Pt substituting for W in WAs2 (space group C2/m) (1 in 12) was studied in GGA-PBEsol, where its density of states within about 0.4 eV of the Fermi level equals 0.404 states/eV per atom.
Neutral Ruᵢ in orthorhombic Al₃RuNb₈C₄ (space group No. 44) (32-atom cell) was studied in DFT-LDA, where its density of states within about 0.4 eV of the Fermi level equals 0.477 states/eV per atom.